Simulation summary

* amorphous In-Ga-Zn oxide (In:Ga:Zn = 1:1:2), O atom (neighbours Ga at 1.86 Å (which has 4 O), Zn at 1.97 Å (4 O), In at 2.15 Å (5 O), Zn at 2.31 Å (5 O)), defect-free, quenched sample 5, 1 eV broadening, energy scale calibrated to ZnO's measured peak: LAK with a full core hole on r²SCAN geometries (remark: not checked against measurements; a learned potential made the glass) maximum cross-section σ_max of the 1st of 2 O K-edge absorption peaks 1.04 Mb, oxygen K-edge photoabsorption cross section at peak 2 of 2 0.90 Mb
* amorphous oxide with a metal composition of In:Ga:Zn = 2:3:1, O atom (neighbours Ga at 1.84 Å (which has 4 O), Ga at 2.05 Å (5 O), Zn at 2.14 Å (5 O), Zn at 2.34 Å (4 O)), melt-quench model no. 3, without defects, 1 eV smearing, energy calibration from the experimental ZnO peak position: r²SCAN with half a core hole (remark: not checked against measurements; a learned potential made the glass) maximum cross-section σ_max of the 1st of 2 O K-edge absorption peaks 1.57 Mb, oxygen K-edge photoabsorption cross section at peak 2 of 2 0.64 Mb
* Ga₂O₃ with an amorphous structure, mean spectrum of 8 random O atoms, melt-quench model no. 6, without defects, 1 eV smearing, energy calibration from the experimental ZnO peak position: LAK with a full core hole on r²SCAN geometries (remark: not checked against measurements; a learned potential made the glass) absorption cross-section at the only O K-edge peak 1.05 Mb
* amorphous Ga-Zn-O with Ga:Zn = 1:5, O atom (neighbours Zn at 1.95 Å (which has 4 O), Zn at 1.96 Å (4 O), Zn at 2.00 Å (4 O), Ga at 2.11 Å (5 O)), melt-quench model no. 3, without defects, 1 eV smearing, energy calibration from the experimental ZnO peak position: r²SCAN with half a core hole (remark: not checked against measurements; a learned potential made the glass) maximum cross-section σ_max of the 1st of 2 O K-edge absorption peaks 1.20 Mb, oxygen K-edge photoabsorption cross section at peak 2 of 2 0.61 Mb
* amorphous Ga-Zn-O with Ga:Zn = 2:1, O atom (neighbours Ga at 1.80 Å (which has 4 O), Ga at 1.87 Å (4 O), Ga at 2.07 Å (5 O)), quench 5, defect-free, rearranged to lower energy, 1 eV broadening, energies calibrated to expt. ZnO peak: LAK with a full core hole on r²SCAN geometries (remark: not checked against measurements; a learned potential made the glass) maximum cross-section σ_max of the 1st of 3 O K-edge absorption peaks 0.87 Mb, oxygen K-edge photoabsorption cross section at peak 2 of 3 0.80 Mb, maximum cross-section of the 3rd of 3 peaks in the O K-edge absorption spectrum 0.87 Mb
* amorphous oxide with a metal composition of In:Ga:Zn = 5:1:3, O atom (neighbours Zn at 1.90 Å (which has 4 O), Zn at 2.01 Å (4 O), Zn at 2.03 Å (4 O), In at 2.29 Å (5 O); 3.36 Å from the defect) at an O vacancy (charge +2; the missing O was bonded to 2 In and 2 Zn; nearest metals In at 2.1 Å, Zn at 2.4 Å, In at 2.6 Å, Zn at 2.8 Å and Zn at 2.8 Å), broadened by 1 eV, energy scale aligned to the experimental peak of ZnO: r²SCAN with a full core hole (remark: not checked against measurements; a learned potential made the glass; includes a lasting rearrangement of the glass) maximum cross-section σ_max of the 1st of 3 O K-edge absorption peaks 1.15 Mb, oxygen K-edge photoabsorption cross section at peak 2 of 3 0.89 Mb, maximum cross-section of the 3rd of 3 peaks in the O K-edge absorption spectrum 0.38 Mb
* amorphous In-Zn oxide (In:Zn = 2:1), O atom (neighbours In at 2.07 Å (which has 4 O), In at 2.15 Å (6 O), In at 2.24 Å (6 O), In at 2.30 Å (6 O)), defect-free, quenched sample 3, 1 eV broadening, energy scale calibrated to ZnO's measured peak: LAK with a full core hole on r²SCAN geometries (remark: not checked against measurements; a learned potential made the glass) maximum cross-section σ_max of the 1st of 3 O K-edge absorption peaks 1.25 Mb, oxygen K-edge photoabsorption cross section at peak 2 of 3 0.62 Mb, maximum cross-section of the 3rd of 3 peaks in the O K-edge absorption spectrum 0.52 Mb
* amorphous oxide with a metal composition of In:Ga:Zn = 2:1:3, O atom (neighbours Ga at 1.84 Å (which has 4 O), Zn at 1.90 Å (4 O), Ga at 1.97 Å (5 O)), melt-quench model no. 5, without defects, 1 eV smearing, energy calibration from the experimental ZnO peak position: LAK with a full core hole on r²SCAN geometries (remark: not checked against measurements; a learned potential made the glass) maximum cross-section σ_max of the 1st of 3 O K-edge absorption peaks 0.93 Mb, oxygen K-edge photoabsorption cross section at peak 2 of 3 0.64 Mb, maximum cross-section of the 3rd of 3 peaks in the O K-edge absorption spectrum 0.47 Mb
* amorphous In-Ga-O with In:Ga = 2:1, O atom (neighbours Ga at 1.90 Å (which has 4 O), In at 2.10 Å (5 O), In at 2.21 Å (5 O)), melt-quench model no. 3, without defects, 1 eV smearing, energy calibration from the experimental ZnO peak position: r²SCAN with a full core hole (remark: not checked against measurements; a learned potential made the glass) maximum cross-section σ_max of the 1st of 2 O K-edge absorption peaks 0.93 Mb, oxygen K-edge photoabsorption cross section at peak 2 of 2 0.82 Mb
* amorphous In-Ga-O with In:Ga = 1:5, O atom (neighbours Ga at 1.81 Å (which has 4 O), Ga at 1.92 Å (3 O), In at 2.12 Å (5 O); 2.17 Å from the defect) at an O vacancy (charge 0; the missing O was bonded to 4 Ga; nearest metals Ga at 1.3 Å, Ga at 1.6 Å, Ga at 2.3 Å, Ga at 2.3 Å and Ga at 3.4 Å), broadened by 1 eV, energy scale aligned to the experimental peak of ZnO: r²SCAN with a full core hole (remark: not checked against measurements; a learned potential made the glass) maximum cross-section σ_max of the 1st of 4 O K-edge absorption peaks 0.99 Mb, oxygen K-edge photoabsorption cross section at peak 2 of 4 0.99 Mb, maximum cross-section of the 3rd of 4 peaks in the O K-edge absorption spectrum 0.31 Mb, σ_abs at the 4th of 4 O K-edge maxima 0.30 Mb
* amorphous oxide with a metal composition of In:Ga:Zn = 4:2:3, O atom (neighbours Ga at 1.84 Å (which has 4 O), Ga at 1.86 Å (4 O), In at 2.12 Å (6 O)), melt-quench model no. 5, without defects, 1 eV smearing, energy calibration from the experimental ZnO peak position: r²SCAN with half a core hole (remark: not checked against measurements; a learned potential made the glass) maximum cross-section σ_max of the 1st of 2 O K-edge absorption peaks 0.65 Mb, oxygen K-edge photoabsorption cross section at peak 2 of 2 1.43 Mb
* amorphous In-Ga-Zn oxide (In:Ga:Zn = 3:2:1), O atom (neighbours Ga at 1.90 Å (which has 4 O), Ga at 1.99 Å (4 O), In at 2.26 Å (6 O), In at 2.41 Å (6 O)), defect-free, quenched sample 3, 1 eV broadening, energy scale calibrated to ZnO's measured peak: r²SCAN with a full core hole (remark: not checked against measurements; a learned potential made the glass) maximum cross-section σ_max of the 1st of 2 O K-edge absorption peaks 1.25 Mb, oxygen K-edge photoabsorption cross section at peak 2 of 2 1.05 Mb
* amorphous Ga-Zn-O with Ga:Zn = 5:1, O atom (neighbours Ga at 1.82 Å (which has 4 O), Ga at 1.88 Å (4 O), Zn at 1.99 Å (4 O)), melt-quench model no. 3, without defects, 1 eV smearing, energy calibration from the experimental ZnO peak position: r²SCAN with half a core hole (remark: not checked against measurements; a learned potential made the glass) maximum cross-section σ_max of the 1st of 4 O K-edge absorption peaks 1.33 Mb, oxygen K-edge photoabsorption cross section at peak 2 of 4 1.23 Mb, maximum cross-section of the 3rd of 4 peaks in the O K-edge absorption spectrum 0.60 Mb, σ_abs at the 4th of 4 O K-edge maxima 0.52 Mb
* InGaZnO₄ (amorphous, low density, 5.24 g/cm³), O atom (of a hydroxyl; neighbours Zn at 2.12 Å (which has 4 O), In at 2.29 Å (5 O), In at 2.60 Å (6 O); H at 0.986 Å; 0.99 Å from the defect) at interstitial H (charge +1; as a hydroxyl; nearest metals Zn at 2.6 Å, Zn at 2.6 Å, In at 2.8 Å, In at 2.9 Å and Ga at 3.2 Å), broadened by 1 eV, energy scale aligned to the experimental peak of ZnO: r²SCAN with a full core hole (remark: not checked against measurements; a learned potential made the glass) maximum cross-section σ_max of the 1st of 2 O K-edge absorption peaks 1.02 Mb, oxygen K-edge photoabsorption cross section at peak 2 of 2 1.23 Mb
* amorphous Ga-Zn-O with Ga:Zn = 1:1, O atom (neighbours Ga at 1.79 Å (which has 4 O), Zn at 1.96 Å (4 O), Zn at 1.99 Å (4 O)), melt-quench model no. 4, without defects, 1 eV smearing, energy calibration from the experimental ZnO peak position: r²SCAN with half a core hole (remark: not checked against measurements; a learned potential made the glass) maximum cross-section σ_max of the 1st of 3 O K-edge absorption peaks 1.06 Mb, oxygen K-edge photoabsorption cross section at peak 2 of 3 1.06 Mb, maximum cross-section of the 3rd of 3 peaks in the O K-edge absorption spectrum 0.49 Mb
* amorphous oxide with a metal composition of In:Ga:Zn = 1:3:2, O atom (neighbours Ga at 1.93 Å (which has 4 O), Zn at 2.02 Å (4 O), Zn at 2.02 Å (4 O), In at 2.11 Å (4 O); 3.98 Å from the defect) at an O vacancy (charge 0; the missing O was bonded to 1 In, 2 Ga and 1 Zn; nearest metals In at 1.6 Å, Ga at 2.0 Å, Zn at 2.1 Å, Ga at 2.2 Å and Zn at 3.6 Å), broadened by 1 eV, energy scale aligned to the experimental peak of ZnO: LAK with a full core hole on r²SCAN geometries (remark: not checked against measurements; a learned potential made the glass) maximum cross-section σ_max of the 1st of 4 O K-edge absorption peaks 0.89 Mb, oxygen K-edge photoabsorption cross section at peak 2 of 4 1.02 Mb, maximum cross-section of the 3rd of 4 peaks in the O K-edge absorption spectrum 0.67 Mb, σ_abs at the 4th of 4 O K-edge maxima 0.53 Mb